- Sr<sub>3</sub>Sc<sub>2</sub>O<sub>5</sub>Te (P4/mmm): DFT-PBEsol extinction coefficient at 193 nm 1.772
- Mg<sub>5</sub>HgO<sub>6</sub> (P-6m2): DFT-PBEsol extinction coefficient at 193 nm 0.600
- LiSrBi (P6<sub>3</sub>/mmc): SOGGA11 extinction coefficient at 193 nm 1.629
- SrAg<sub>2</sub>Se<sub>2</sub> (I4/mmm): DFT-PBEsol extinction coefficient at 193 nm 1.972
- MgHfIrAl (F-43m): BEEF-vdW extinction coefficient at 193 nm 2.657
- LiSr<sub>2</sub>NS (P4/mmm): DFT-PBEsol extinction coefficient at 193 nm 1.390
- 2H-YCuO<sub>2</sub>: DFT (r2SCAN) (remark: doubtful: two programs disagree under PBEsol) extinction coefficient at 193 nm 0.957
- Rb<sub>2</sub>TiF<sub>6</sub> (Fm-3m): DFT (r2SCAN) (remark: doubtful: two programs disagree under PBEsol) extinction coefficient at 193 nm 1.637
- Mg4SnZnO6 (P-3m1): DFT-PBEsol extinction coefficient at 193 nm 0.937
- CaHgF4 (P4/mmm): DFT (r2SCAN) (remark: doubtful: two programs disagree under PBEsol) extinction coefficient at 193 nm 0.375
- MgGe<sub>2</sub>S<sub>2</sub>Se (I4/mmm): DFT-PBEsol extinction coefficient at 193 nm 1.967
- LiCa<sub>2</sub>NS (P4/mmm): DFT-PBEsol extinction coefficient at 193 nm 1.602
- CaAg<sub>2</sub>Se<sub>2</sub> (I4/mmm): DFT-PBEsol extinction coefficient at 193 nm 1.944